DFT results

With r²SCAN+D3(BJ), we obtain for S3 Sb2 (space group P21/c) (+1.6% biaxial strain in the (010) plane) (remark: without LO-TO splitting) an ω_max(Γ) of 351 1/cm.

Calculations on Cu2 Sc3 Zn1 (space group P4/mmm) (+0.5% uniaxial strain along [110]) with DFT (PBEsol) (remark: without LO-TO splitting) yield an ω_max(Γ) of 238 1/cm.

In experiments on Se (trigonal, P3121), the highest zone-centre phonon is 237 cm⁻¹ (A1 Raman). Calculations on cyclohexaselenium (Se) with PET-MAD-S 1.6+D3(BJ) (machine-learned potential) (remark: doubtful: it relaxed to a cell whose proportions differ from the given one's by over 8%; without LO-TO splitting) yield an ω_max(Γ) of 225 1/cm.

With r2SCAN meta-GGA, we obtain for CuPN2 (space group I-42d) (-2.4% biaxial strain in the (110) plane) (remark: without LO-TO splitting) an ω_max(Γ) of 1051 1/cm.

With HSE06 hybrid DFT, we obtain for CrB-type ScSi (-3% uniaxial strain along [010], other dimensions held) (remark: without LO-TO splitting) an ω_max(Γ) of 422 1/cm.

Calculations on As2 In5 Sb3 (space group R3m) with PET-OMAD-S (machine-learned potential) (remark: without LO-TO splitting) yield an ω_max(Γ) of 208 1/cm.

With DFT (PBEsol), we obtain for Cd1 Cs1 Li1 S2 (space group I-4m2) (remark: without LO-TO splitting) an ω_max(Γ) of 330 1/cm.

Calculations on Ti2 W1 (space group I4/mmm) with MACE-MPA-0 (machine-learned potential) (remark: without LO-TO splitting) yield an ω_max(Γ) of 253 1/cm.

Calculations on ScPtPdIn (space group F-43m) with HSE06 hybrid DFT (remark: without LO-TO splitting) yield an ω_max(Γ) of 218 1/cm.

With r2SCAN meta-GGA, we obtain for TiPdPb (space group F-43m) (remark: without LO-TO splitting) an ω_max(Γ) of 200 1/cm.

With SevenNet-l3i5 (machine-learned potential), we obtain for Ag1 Pt1 Zn2 (space group P4/mmm) (remark: without LO-TO splitting) an ω_max(Γ) of 194 1/cm.

Calculations on Al2 N1 P1 (space group P3m1) with DFT-LDA (remark: without LO-TO splitting) yield an ω_max(Γ) of 736 1/cm.